With r²SCAN+rVV10, we obtain for LiRaCl3 (space group No. 127) an average volume per atom of 24 Å³ per atom.